Computed values

PbSnAg2Br6 (Cm) ((001) plane strained biaxially by -1%) was studied in SevenNet-0 (machine-learned potential), where its energy relative to the unstrained cell equals 0.380 meV/atom and its mean in-plane stress, positive in tension equals -0.161 GPa. Mg4Hg2SeTe5 (P3m1) (+0.8% uniaxial deformation along [11-20]) was studied in PET-OMat-S (machine-learned potential), where its energy relative to the unstrained cell equals 0.220 meV/atom and its uniaxial stress, positive in tension equals 0.262 GPa. Within MACE-MPA-0 (machine-learned potential), AlAg2BS4 (I-4) ((001) plane strained biaxially by -1.5%) is found to have an energy relative to the unstrained cell of 2.168 meV/atom and a mean in-plane stress, positive in tension of -1.218 GPa. Within PET-OMat-S (machine-learned potential), 2H-CuYO2 (applied [11-20]–[1-100] shear of +2.4%) is found to have an energy relative to the unstrained cell of 1.975 meV/atom and a shear stress of 1.616 GPa. Within DFT (PBEsol), zinc oxide (P3m1) ((0001) plane strained biaxially by -1.2%) is found to have an energy relative to the unstrained cell of 2.472 meV/atom and a mean in-plane stress, positive in tension of -2.793 GPa. Within CHGNet 0.3.0+D3(BJ) (machine-learned potential), TaNO (C2/m) (-0.8% biaxial strain in the (001) plane) is found to have an energy relative to the unstrained cell of 1.895 meV/atom and a mean in-plane stress, positive in tension of -2.817 GPa. KNaBa2Br6 (R3) (-0.75% biaxial strain in the (0001) plane) was studied in DFT (PBEsol), where its energy relative to the unstrained cell equals 0.282 meV/atom and its mean in-plane stress, positive in tension equals -0.157 GPa. PbBaBO3Br (P3) ((0001) plane strained biaxially by -1.2%) was studied in r2SCAN meta-GGA, where its energy relative to the unstrained cell equals 1.692 meV/atom and its mean in-plane stress, positive in tension equals -0.976 GPa. CrV7 (I4/mmm) ((001) plane strained biaxially by +3%) was studied in PET-MAD-S 1.6 (machine-learned potential), where its energy relative to the unstrained cell equals 15.69 meV/atom and its mean in-plane stress, positive in tension equals 6.251 GPa. PtPdSe4 (P21/c) (+4.5% biaxial strain in the (001) plane) was studied in optB88-vdW (remark: doubtful: it relaxed to a cell whose proportions differ from the given one's by over 8%), where its energy relative to the unstrained cell equals 18.32 meV/atom and its mean in-plane stress, positive in tension equals 0.764 GPa. SnGe4C (I-4m2) ((001) in-plane biaxial strain of +1.5%, no out-of-plane cell relaxation) was studied in PET-OMAD-S (machine-learned potential), where its energy relative to the unstrained cell equals 4.776 meV/atom and its mean in-plane stress, positive in tension equals 2.438 GPa. Na2TaBiO6 (R3) (+1.6% biaxial strain in the (0001) plane, other dimensions held) was studied in r2SCAN meta-GGA, where its energy relative to the unstrained cell equals 6.151 meV/atom and its mean in-plane stress, positive in tension equals 4.806 GPa.